crystal; space group; theory; mean distance between the mercury site and the 2 closest atoms [angstrom]
monoclinic C12H16HgN2S8; C2/m, no. 12; rVV10; 2.263
monoclinic Cu2FrHgS2; C2/m, no. 12; DFT-PBEsol; 2.633
monoclinic C2H6Hg; P21/c, no. 14; HSE06+D3; 2.106
monoclinic ordered Rb1.5K0.5HgPb; Pm, no. 6; DFT-PBEsol; 2.857
Cs6RbKHg4P4; Cm; DFT-PBEsol; 2.649